DFT results

| Compound | Symmetry | Functional | Incompressibility [GPa] |
|---|---|---|---|
| HfTiN2Br2 | P2/m | rVV10 | 56 |